DFT results

the gas-phase dissociative electron attachment e⁻ + VEt3(OH) → VEt3 + OH⁻ was studied in r²SCAN-D4//ωB97X-D3(BJ) (remark: not checked against measurements), where its thermochemical threshold Eth(0 K) equals 2.84 eV. Within LDA on r²SCAN+rVV10 geometries, Gd(Hf) substitutional point defect at the 180° domain wall with (110) wall plane in FE orthorhombic Pca2_1 HfO2 (with the tetragonal pattern reversed and the polar layers in register, charge -1, defect at (0, 0, 0) of the non-polar parent's cell, one defect per 73 Å² of wall, wall moving with oxygen crossing the cation plane) (remark: not checked against measurements; depends on the cell's width) is found to have a barrier to domain-wall motion in the defect-free reference, same wall area of 0.271 eV. An O atom (bonded to 1 Ga and 3 Zn; 3.44 Å from the defect) at an O vacancy (charge +2; the missing O was bonded to 1 Ga and 2 Zn; nearest metals Zn at 1.8 Å, Ga at 1.9 Å, Zn at 2.2 Å, Ga at 3.1 Å and Zn at 3.4 Å) in amorphous Ga-Zn oxide (Ga:Zn = 1:2) was studied in r²SCAN (remark: such values missed their lab check; a learned potential made the glass; includes a lasting rearrangement of the glass), where its ¹⁷O NMR quadrupolar coupling parameter C_Q equals -2.38 MHz and its EFG asymmetry parameter η equals 0.40. Within r²SCAN, an O atom (bonded to 1 In and 2 Ga; to 1 In and 3 Ga without the defect; 2.04 Å from the defect) at interstitial H (charge -1; as a hydroxyl; nearest metals Ga at 2.4 Å, Ga at 2.6 Å, Ga at 2.7 Å, Ga at 2.7 Å and Ga at 2.8 Å) in a-InGaO (In:Ga = 1:5) (remark: such values missed their lab check; a learned potential made the glass; metals trap two of the electrons, and in HSE06 such forms are almost never as stable as charge +1) is found to have a ¹⁷O NMR quadrupolar coupling parameter C_Q of 3.90 MHz and an EFG asymmetry parameter η of 0.35. An Al atom (bonded to 3 N at 1.87 to 1.91 Å; 1.9 Å from the defect's centre; 1.0 Å into the Al0.25Ga0.75N from the interface at the N face (000-1) of GaN) at an N vacancy (charge 0; spin moment 1 μB; 1.6 Å into the Al0.25Ga0.75N from the interface at the N face (000-1) of GaN) in a stack of pseudomorphic Al0.25Ga0.75N on GaN(0001) was studied in PBEsol ΔSCF on HSE06 geometries (remark: atoms' shifts narrowly missed their lab check; one small model of the interface; the alloy is an ordered stand-in; the frozen core made Al's shifts 12% off in test molecules), where its Al 2p core-level shift in the initial-state approximation, relative to the average for atoms inside the Al0.25Ga0.75N in the absence of the defect equals 0.63 eV. Within r²SCAN+rVV10, a single Ni adatom on Au(111) under 3% of biaxial tension (remark: functionals disagree on its spin) is found to have a shortest adatom–Au bond length at the global-minimum site of 2.46 angstrom, a vertical adatom height in the most favourable adsorption site, referenced to the clean surface's outermost atom of 1.53 angstrom, a Bader partial charge at the energetically preferred site of 0.40 e, a size of the adatom's Hirshfeld spin moment at its lowest-energy binding site of 1.11 Bohr magnetons and a hcp versus fcc hollow energy difference, hcp minus fcc of 0.062 eV. Within PBEsol (partly with r²SCAN force constants) + T-matrix and Boltzmann transport, a lead-for-silicon substitution (Pb_Si) in β-silicon nitride (neutral, 1e20 defects/cm³) (remark: the same calculation in r2SCAN missed its lab check; this method makes the pure crystal's conductivity far too high) is found to have an average phonon-defect relaxation rate 1/τ at 2 THz, mass mismatch only of 12 ns⁻¹, an average phonon-defect relaxation rate 1/τ at 3 THz, mass mismatch only of 170 ns⁻¹, an average phonon-defect relaxation rate 1/τ at 4 THz, mass mismatch only of 500 ns⁻¹, an average phonon-defect relaxation rate 1/τ at 6 THz, mass mismatch only of 120 ns⁻¹, an average phonon-defect relaxation rate 1/τ at 8 THz, mass mismatch only of 78 ns⁻¹ and an average phonon-defect relaxation rate 1/τ at 12 THz, mass mismatch only of 67 ns⁻¹. Within ωB97X-D3(BJ), the bimolecular oxidative-addition reaction between Pt(CH2CHCH2)2(g) and HBr(g) producing PtH(CH2CHCH2)2Br(g) is found to have a Hirshfeld stockholder charge of the first reactant's platinum atom of 0.27 e, a reacting Br-H bond distance in reactant 2 of 1.42 angstrom, a second-reactant Mayer bond order for the Br–H bond that undergoes reaction of 0.99 and a Hirshfeld partial charge on the Br atom of the second reactant of -0.10 e. An indium-for-nitrogen substitution (In_N) in N6 Ta5 (space group P6_3/mcm) was studied in r²SCAN (remark: not checked against measurements; the ideal crystal is unstable in this method), where its dissolution energy of In with bulk In and N2 as reference states equals 5.77 eV. Within PBEsol (partly with r²SCAN force constants) + T-matrix and Boltzmann transport, a phosphorus-for-zinc substitution (P_Zn) in zinc selenide (charge +1, no free-carrier scattering, 1e20 defects/cm³) (remark: the same calculation in r2SCAN missed its lab check on dopants that give free carriers; the defect's scattering is probably a little low; from a small supercell, whose images affect the defect strongly) is found to have a mean phonon-defect scattering rate at 0.5 THz (force-constant perturbation only) of 1.3 ns⁻¹, a mean phonon-defect scattering rate at 1 THz (force-constant perturbation only) of 94 ns⁻¹, a mean phonon-defect scattering rate at 1.5 THz (force-constant perturbation only) of 100 ns⁻¹, a mean phonon-defect scattering rate at 2 THz (force-constant perturbation only) of 42 ns⁻¹ and a mean phonon-defect scattering rate at 3 THz (force-constant perturbation only) of 18 ns⁻¹. S diffusion along the coincidence interface of Ru(0001) with Ti-terminated TiN(111) (matched at 16:13 surface cells, rotated by 13.9°, TiN strained by 0.3% and 0.3%) was studied in r²SCAN (remark: this method missed its lab check; an idealized interface), where its E(substitutional S) − E(most stable S state there) equals 0.00 eV, its energy of the S_Ru–V_Ru pair relative to the most stable S state there equals 0.78 eV and its S interstitial(cy) energy relative to the S ground-state configuration there equals 1.24 eV. An In atom (bonded to 5 O; 3.89 Å from the defect) at an O vacancy holding two H (charge 0; as two H on metals; the missing O was bonded to 2 In, 1 Ga and 1 Zn; nearest metals Zn at 1.7 Å, Ga at 2.0 Å, In at 2.8 Å, In at 2.8 Å and In at 3.2 Å) in amorphous 3:2:1 indium-gallium-zinc oxide was studied in LAK on r²SCAN geometries (remark: such values missed their lab check, which had only other elements; a learned potential made the glass; includes a lasting rearrangement of the glass), where its indium-115 quadrupolar coupling C_Q equals 268 MHz. t-ZrO2 (space group P42/nmc) with 3.12% Mg on cation sites, 1.56% compensating V_O and 3.12% uncompensated V_O, each per O site (stress-free, one quasi-random Zr31MgO61 cell) was studied in r²SCAN (remark: not checked against measurements), where its pseudocubic short-axis length equals 5.086 angstrom, its length of the middle pseudocubic axis equals 5.086 angstrom and its maximum pseudocubic lattice parameter equals 5.201 angstrom. a Ga DB (As_2O back-bonded) near Al2O3/In0.5Ga0.5As(001) with cation termination (0.5 Å into the In0.5Ga0.5As from interface 1, the upper cation-terminated (001) face of In0.5Ga0.5As against Al2O3, total charge 0, reaction: Ga-H + H2O → Ga-OH + H2) was studied in r²SCAN (remark: one path at one site in one model; the products have a lower arrangement; only H's modes are counted, with one too many at the saddle; not checked against measurements), where its zero-point energy contribution to the forward reaction barrier for hydrogen (¹H) equals -0.099 eV, its ZPE correction to the forward barrier (D) equals -0.070 eV, its zero-point shift of the backward barrier, protium equals 0.040 eV, its ΔE_ZPE,rev (D) equals 0.028 eV, its zero-point energy contribution to ΔE of reaction, with hydrogen equals -0.139 eV and its ΔZPE of reaction for D equals -0.098 eV. Within RPBE, Mn4/Rh(111) (lowest form found, unreacted with the surface) (remark: the same calculation in r2SCAN+rVV10 missed its lab check) is found to have an energy released per atom when isolated adatoms aggregate into the cluster (positive if exothermic) of 0.16 eV, a detachment energy of one atom to an isolated adatom of 0.21 eV, an E_bind per atom, free-atom reference (positive = stable) of 3.21 eV and a fragmentation energy, N → 2 + 2 atoms, both fragments adsorbed of 0.39 eV. Within harmonic transition-state theory on r²SCAN+rVV10//rev-vdW-DF2, the reaction Pt(CH2CHCH2)2* → Pt(CH2CHCH2)* + CH2CHCH2* on Si-terminated PtSi(011) (axes b < a < c) precovered with 3.8 N(CH3)2 per nm² (1.58 nm² cell) (remark: the same calculation in rev-vdW-DF2 missed its lab check on clean surfaces' barriers; may be too fast, as any rise to the separated fragments isn't counted) is found to have a log10(k1/s⁻¹), forward step, T = 200 °C of 9.8, a log10(k1/s⁻¹), forward step, T = 300 °C of 10.4, a log10(k1/s⁻¹), forward step, T = 400 °C of 10.8 and a log10 of the unblocked reaction probability per gas-surface encounter at 300 °C (no blocking by the layer) of 0.0.